## Ga6SbPSe4 (space group C2/m)
DFT (PBEsol) results
formation energy: -0.32 eV/atom

## Mg2HfGeO6 (space group R3)
vdW-DF-cx results
remark: doubtful: it includes the strain energy of another functional's geometry
formation energy: -2.81 eV/atom

## zinc-blende InAs (space group F-43m)
DFT (PBE) results
shear modulus (Hill average): 25.18 GPa
Young's modulus (Hill average): 64.38 GPa
energy relative to the wurtzite structure: -8.96 meV/atom
lab value: shear modulus = 28 GPa, Young's modulus = 76 GPa (polycrystal)

## MgS (space group No. 186), ε<sub>biax</sub> = +2% in the (0001) plane
r2SCAN meta-GGA results
mean electron effective mass: 0.28 m_e

## CdGe<sub>2</sub>I<sub>6</sub> (space group No. 164), ε<sub>biax</sub> = +3% in the (0001) plane
revPBE results
calculated band gap: 1.92 eV

## trigonal Te (space group No. 152)
PBE+D3(BJ) results
lattice constant a: 4.310 Å
lattice constant c: 5.975 Å
density: 6.614 g/cm³
mean distance to the nearest neighbour: 2.917 Å
shortest distance from Te to another atom: 2.917 Å
lab value: a = 4.457, c = 5.927 Å (A8 (Se type), hexagonal, 298 K), density = 6.25 g/cm³ (metallic, 293 K)

## ordered Mo<sub>0.5</sub>W<sub>0.5</sub>Sb (space group No. 164)
MACE-MPA-0 (machine-learned potential) results
remark: without LO-TO splitting
highest zone-center phonon frequency: 99 cm-1

## RbMnVF6 (space group Imma)
r2SCAN meta-GGA results
net magnetic moment: 0.00 μB/atom

## PdCu2Sn (space group P-6m2)
rSCAN results
remark: doubtful: it includes the strain energy of another functional's geometry
formation energy: 0.10 eV/atom

## La<sub>3</sub>Si<sub>2</sub>N<sub>3</sub>O<sub>4</sub> (space group No. 71), ε<sub>biax</sub> = +1.5% in the (001) plane
DFT (PBE) results
longest distance from Si to its first shell of neighbours: 1.904 Å
strain normal to the (001) plane: -1.744 %

## ordered Mo<sub>0.75</sub>W<sub>0.25</sub>Si<sub>2</sub> (space group No. 71), ε<sub>biax</sub> = +0.5% in the (010) plane
r2SCAN meta-GGA results
longest distance from Si to its first shell of neighbours: 2.642 Å
strain normal to the (010) plane: -0.169 %

## Ba2RuTaO6 (space group P4/mmm)
DFT (PBE) results
density of states within about 0.2 eV of the Fermi level: 0.290 states/eV per atom
spin polarisation near the Fermi level: -37.70 %
largest spin moment on one atom: 0.766 μB

## RuMoN<sub>2</sub> (space group No. 166), under 2 GPa pressure
r2SCAN meta-GGA results
lattice constant a: 3.178 Å
lattice constant c: 13.48 Å
density: 9.507 g/cm³
mean distance to the nearest neighbour: 2.144 Å
shortest distance from Ru to its first shell of neighbours: 2.136 Å
longest distance from Ru to its first shell of neighbours: 2.136 Å

## AgLiS (space group No. 63)
MACE-MPA-0+D3(BJ) (machine-learned potential) results
shear modulus (Hill average): 13.23 GPa
Young's modulus (Hill average): 34.59 GPa
Poisson's ratio (Hill average): 0.307
longitudinal speed of sound in a polycrystal: 3.200 km/s
transverse speed of sound in a polycrystal: 1.689 km/s
elastic Debye temperature: 216.4 K

## ordered Na<sub>0.5</sub>Li<sub>0.5</sub>Ta<sub>0.5</sub>Nb<sub>0.5</sub>O<sub>3</sub> (space group No. 146), ε<sub>biax</sub> = -0.75% in the (0001) plane
HSE06@PBE results
calculated band gap: 5.08 eV

## SrPbZr2O6 (space group Pmm2)
WC results
remark: doubtful: it includes the strain energy of another functional's geometry
formation energy: -2.94 eV/atom